Calculated properties

Compound & Space group & Functional & Result \\
\hline
NbCo3 & P63mc & vdW-DF-cx & Nb spin moment 0.19 μ_B; Co spin moment 1.36 μ_B \\
C15 NbCr$_2$ & Fd$\bar{3}$m & PBE+D3 & Nb spin moment 0.00 μ_B; Cr spin moment 0.00 μ_B \\
Nb3Au & Pm-3n & optB86b-vdW & Nb spin moment 0.00 μ_B \\